First-principles data

The reaction Mo(CO)6 → MoC6O6* (in which the surface's Si-O bond parts) on dried non-crystalline SiO2 featuring exposed, strained Si sites and free OH groups at an areal density of 1.4 nm⁻² (1.45 nm² cell) was studied in optB88-vdW//r²SCAN+rVV10 (remark: r2SCAN+rVV10 missed its lab check on barriers; one patch of a glass that a learned potential made; the slab has a lower form), where its barrier height measured from the adsorbed state equals 1.53 eV and its transition-state level, with the zero of energy at the separated reactants equals 0.70 eV.

Within rev-vdW-DF2//r²SCAN+rVV10, the reaction SiH2Cl2(g) → SiH2Cl* + Cl* (dissociative adsorption) at the two atoms of one dimer (bare Ge and bare Ge) on otherwise H-covered Si0.5Ge0.5(001)-2×1, strained to the lattice of Si (−2.0%) (2.36 nm² cell) (remark: r2SCAN+rVV10 missed its lab check on barriers; one random arrangement of the alloy) is found to have a ΔE‡ (from the adsorbed state) of 0.53 eV, a ΔE‡ measured from the infinitely separated reactants of 0.11 eV, a reverse barrier of 1.38 eV and a max(Ej − Ei) over all states i and later states j of the reaction path of 0.53 eV.

The reaction Si-H* + RuCpEt(CO)2 → Si-Et* + RuH(C5H5)(CO)2 (RuCpEt(CO)2 = dicarbonyl(cyclopentadienyl)(ethyl)ruthenium) on Si(100)-2×1:H, with a single H on every dimer atom (1.18 nm² cell) was studied in rev-vdW-DF2//r²SCAN+rVV10 (remark: r2SCAN+rVV10 missed its lab check on barriers; a lower path may exist), where its barrier height measured from the adsorbed state equals 1.97 eV and its transition-state level, with the zero of energy at the separated reactants equals 1.48 eV.

The reaction N-H* + Ru(dmpd)2 → N-Ru(dmpd)* + Hdmpd (Ru(dmpd)2 = bis(2,4-dimethylpentadienyl)ruthenium) on β-Si3N4(0001) with 6.0 OH and 6.0 NH per nm² (1.50 nm² cell) was studied in HSE06-D3(BJ)//r²SCAN+rVV10 (remark: r2SCAN+rVV10 missed its lab check on barriers; a higher saddle may lie on the way; the slab has a lower form), where its barrier height measured from the adsorbed state equals 2.23 eV and its transition-state level, with the zero of energy at the separated reactants equals 1.27 eV.